DFT results

## sodium lutetium sulfide (NaLuS2) (space group R-3m), holes
r2SCAN + SOC results
300 K Seebeck coefficient when doped to 1e+18 carriers per cubic centimeter: 511 μV K⁻¹
300 K Seebeck coefficient when doped to 1e+19 carriers per cubic centimeter: 318 μV K⁻¹
300 K Seebeck coefficient when doped to 1e+20 carriers per cubic centimeter: 160 μV K⁻¹
300 K Seebeck coefficient when doped to 1e+21 carriers per cubic centimeter: 72 μV K⁻¹

## Cu1 Ge1 In1 Se4 (space group I-4), electrons
r2SCAN + SOC results
maximum PF/τ at room temperature: 4.5 ×10¹⁰ W/(m K² s)
maximum PF/τ at 600 K: 16 ×10¹⁰ W/(m K² s)
maximum PF/τ at 900 K: 28 ×10¹⁰ W/(m K² s)

## Bi1 Fe1 O6 Pt1 (space group P-31c), at 600 K
r2SCAN+U results
phonon frequency below which 50% of the heat is carried for a grain size of 100 nm: 75 cm⁻¹
phonon frequency below which 90% of the heat is carried for a grain size of 100 nm: 154 cm⁻¹

## SrYAgSeS2 (space group Cmcm), electrons
r2SCAN + SOC results
900 K Seebeck coefficient when doped to 1e+18 carriers per cubic centimeter: -644 μV K⁻¹
900 K Seebeck coefficient when doped to 1e+19 carriers per cubic centimeter: -446 μV K⁻¹
900 K Seebeck coefficient when doped to 1e+20 carriers per cubic centimeter: -253 μV K⁻¹
900 K Seebeck coefficient when doped to 1e+21 carriers per cubic centimeter: -96 μV K⁻¹